Simulation summary

compound & space group & system & method & remark & result \\
\hline
RuPb$_2$ & I4/mcm & in the RuSn$_2$ lattice & r2SCAN+SOC & - & electronic DOS in a window of about ±0.4 eV centered on the Fermi energy 0.680 states/eV per atom \\
BaSr3Ni4Si4 & I4mm & at 3 GPa & HSEsol+SOC & - & electronic DOS in a window of about ±0.4 eV centered on the Fermi energy 0.496 states/eV per atom \\
Hf3TaAl2 & P-3m1 & - & HSEsol & - & electronic DOS in a window of about ±0.4 eV centered on the Fermi energy 0.625 states/eV per atom \\
NiB & C2/m & - & HSE & - & electronic DOS in a window of about ±0.4 eV centered on the Fermi energy 0.149 states/eV per atom; Γ-point frequency of the computational cell's topmost phonon branch 777.9 cm^-1 \\
PdGa$_2$ & I4/mcm & - & rSCAN & - & electronic DOS in a window of about ±0.4 eV centered on the Fermi energy 0.362 states/eV per atom \\
Si$_3$As$_4$ & Fd-3m & - & r²SCAN & - & electronic DOS in a window of about ±0.4 eV centered on the Fermi energy 0.407 states/eV per atom \\
TaRh$_2$ & P2$_1$/m & - & r2SCAN-L & - & electronic DOS in a window of about ±0.4 eV centered on the Fermi energy 0.685 states/eV per atom \\
CaY2Al9 & R-3m & - & DFT-LDA & - & electronic DOS in a window of about ±0.4 eV centered on the Fermi energy 0.469 states/eV per atom \\
Cs$_2$ZnF$_5$ & P4/mmm & - & optB88-vdW & - & electronic DOS in a window of about ±0.4 eV centered on the Fermi energy 1.161 states/eV per atom \\
LaSc$_2$Al$_3$N$_6$ & P3m1 & in the YSc$_2$Al$_3$N$_6$ lattice & GGA-PBEsol & - & electronic DOS in a window of about ±0.4 eV centered on the Fermi energy 0.190 states/eV per atom \\
VWTaO$_6$ & P4$_2$nm & - & r²SCAN & not the ground state & electronic DOS in a window of about ±0.4 eV centered on the Fermi energy 0.312 states/eV per atom; spin polarization P close to the Fermi level 19.40 % \\
ZrTiSe4 & P2/m & - & rVV10 & - & electronic DOS in a window of about ±0.4 eV centered on the Fermi energy 0.299 states/eV per atom; Γ-point frequency of the computational cell's topmost phonon branch 263.7 cm^-1 \\
Ca$_2$Co$_4$B$_4$ON & Cmmm & +2.4% strain along [100], no Poisson relaxation & GGA-PBEsol & - & electronic DOS in a window of about ±0.4 eV centered on the Fermi energy 0.548 states/eV per atom; strain energy 6.350 meV/atom; σ (uniaxial, tension positive) 8.013 GPa \\
Ti$_6$Zn$_4$AlCd & C2/m & - & PBEsol+SOC & - & electronic DOS in a window of about ±0.4 eV centered on the Fermi energy 0.999 states/eV per atom; maximum spin magnetic moment on a single atom 0.173 Bohr magnetons; highest atom-resolved orbital moment m$_L$ in absolute value 0.003 Bohr magnetons; mixing enthalpy with respect to Cmmm Ti$_3$Zn$_2$Cd and Cmmm Ti$_3$Zn$_2$Al -0.085 meV/atom \\
PdAl$_2$ & Fm-3m & - & HSE03 & - & electronic DOS in a window of about ±0.4 eV centered on the Fermi energy 0.363 states/eV per atom \\
ZnZr$_3$O & Pm-3m & - & BEEF-vdW & - & electronic DOS in a window of about ±0.4 eV centered on the Fermi energy 0.967 states/eV per atom; Γ-point frequency of the computational cell's topmost phonon branch 497.1 cm^-1 \\
Sr$_2$Mg$_2$PdPtSi$_4$ & C222 & - & r²SCAN & - & electronic DOS in a window of about ±0.4 eV centered on the Fermi energy 0.330 states/eV per atom; Γ-point frequency of the computational cell's topmost phonon branch 392.7 cm^-1; mixing enthalpy with respect to I-4m2 SrMgPdSi$_2$ and I-4m2 SrMgPtSi$_2$ -1.549 meV/atom \\
Ti$_2$VC$_2$N & C2/m & - & r²SCAN & - & electronic DOS in a window of about ±0.4 eV centered on the Fermi energy 0.402 states/eV per atom; Γ-point frequency of the computational cell's topmost phonon branch 726.5 cm^-1 \\
Nb$_4$Ni$_4$SiGe$_3$ & I4mm & uniaxial strain ∥ [110]: -0.75% & GGA-PBEsol & - & electronic DOS in a window of about ±0.4 eV centered on the Fermi energy 0.713 states/eV per atom; strain energy 0.373 meV/atom; σ (uniaxial, tension positive) -1.298 GPa \\
Ti$_4$TaWAl$_6$ & C2/m & - & r²SCAN & - & electronic DOS in a window of about ±0.4 eV centered on the Fermi energy 0.623 states/eV per atom \\
TiGaN$_2$ & P4/mmm & - & DFT-LDA & - & electronic DOS in a window of about ±0.4 eV centered on the Fermi energy 0.333 states/eV per atom \\
Ti$_2$Au$_2$In$_3$Ga & Fmmm & - & GGA-PBEsol & - & electronic DOS in a window of about ±0.4 eV centered on the Fermi energy 0.530 states/eV per atom; shear modulus (VRH average) 47.43 GPa; Young's modulus E in the Hill approximation 125.2 GPa; Γ-point frequency of the computational cell's topmost phonon branch 248.5 cm^-1; mixing enthalpy with respect to P4/mmm TiAuIn$_2$ and P4/mmm TiAuGa$_2$ 25.39 meV/atom; ν$_H$ 0.320 \\
V$_3$Mo$_2$ & Fmmm & - & rev-vdW-DF2 & - & electronic DOS in a window of about ±0.4 eV centered on the Fermi energy 1.070 states/eV per atom \\
FeGa$_2$ & Fm-3m & - & GGA-PBEsol & not the ground state; doubtful & electronic DOS in a window of about ±0.4 eV centered on the Fermi energy 0.971 states/eV per atom; shear modulus (VRH average) 43.03 GPa; Young's modulus E in the Hill approximation 116.2 GPa; Γ-point frequency of the computational cell's topmost phonon branch 269.1 cm^-1; ν$_H$ 0.350; longitudinal sound speed in the polycrystalline material 5.038 km/s \\